revPBE gives zinc-blende Si0.5Ge0.5 a calculated min. direct gap of 1.371 eV. optB88-vdW gives ordered Ni2Ti0.5Zr0.5Si2 (space group Cmmm) a ΔHf of -0.66 eV atom⁻¹. PET-OMat-S (machine-learned potential) gives Fe2Co5Ni (space group P4/mmm) a Hill shear modulus of 59.33 GPa, an aggregate Young's modulus Y (VRH) of 158.9 GPa, a C11 of 295.4 GPa, a C12 of 66.59 GPa, a C13 of 134.8 GPa and a C33 of 220.7 GPa. r²SCAN predicts that ordered Hg0.5Cd0.5Se (space group P3m1) has a volume per atom of 29.3 Å^3/atom. SCAN gives ordered HgGa0.5Al0.5O2 (space group P-3m1) (remark: doubtful) a density of states within about 0.2 eV of the Fermi energy of 0.447 states/eV per atom. GFN1-xTB (tight binding) gives Sn2SiGe3 (space group P3m1) (-0.75% biaxial strain in the (0001) plane) an E_strain of 1.088 meV/atom and a mean in-plane stress σ∥ (positive = tensile) of -0.885 GPa. r²SCAN gives ZrNb2MoN4 (space group Cm) (+3% biaxial strain in the (100) plane) a cell parameter a of 12.47 Å, a unit-cell edge length b of 3.085 Å, a unit-cell edge length c of 5.248 Å, a calculated density of 7.728 g/cm³, a mean NN distance of 2.230 Å and a shortest Zr–neighbor distance in the first coordination shell of 2.277 Å. PBEsol predicts that LuIr3B2 (space group P6/mmm) (remark: doubtful) has a density of states within about 0.2 eV of the Fermi energy of 0.322 states/eV per atom. PBEsol predicts that ordered Sn0.5Si0.5O2 (space group P2_12_12) has a lowest zone-center optical phonon frequency (negative if imaginary) of 169.9 cm⁻¹, a one-third of the trace of the high-frequency dielectric tensor of 4.146 and a long-wavelength refractive index n∞ averaged over polarisation directions of 2.036. PBEsol predicts that InAuO (space group Cmme) has a ΔHf of -0.26 eV atom⁻¹. PBE gives B2 NiAl (space group Pm-3m) (-2% uniaxial strain along [111]) a lowest zone-center optical phonon frequency (negative if imaginary) of 290.1 cm⁻¹. PBE gives CdZnSeTe (space group P3m1) (+0.75% biaxial strain in the (11-20) plane) a volume per atom of 29.7 Å^3/atom. BLYP gives IrRh4Al5 (space group P4/m) (remark: doubtful: it includes the strain energy of another functional's geometry) a ΔHf of -1.00 eV atom⁻¹. PBEsol predicts that SiGe2P4 (space group P21/m) has a ΔHf of 0.19 eV atom⁻¹. PBEsol predicts that a nanosheet of HfSSe (+3.2% uniaxial strain along a shortest lattice vector) (remark: without LO-TO splitting) has a highest-frequency Γ mode without LO–TO splitting of 302 cm⁻¹. PBE+D3(BJ) predicts that ordered Hf0.8Zr0.2Se2 (space group P-3m1) (+2.4% biaxial strain in the (0001) plane) (remark: doubtful: the gap is so narrow that the bands may be inverted) has an electron effective mass of 0.56 m_e.